Computed values

Crystal, Case, Theory, Effective CN of Sc, Average bond distance of Sc to its bonded neighbors [angstrom], Effective CN of Zr, Average bond distance of Zr to its bonded neighbors [angstrom], Effective CN of O, Average bond distance of O to its bonded neighbors [angstrom]
antipolar Pbca phase of ZrO2 with Sc substituted on 12.5% of the cation sites and 3.12% of the O sites vacant for charge compensation, "epitaxial constraint: polar phase (111), biaxial strain +2%, orientation of lowest energy for this phase, 1 SQS, Zr28Sc4O62", r2SCAN+rVV10, 6.2, 2.148, 6.6, 2.151, 3.4, 2.152